Computed values

| formula | symmetry | theory | magnetic moment [μB per atom] |
|---|---|---|---|
| FePd2Ni | P2/m | vdW-DF-C09 | 1.1 |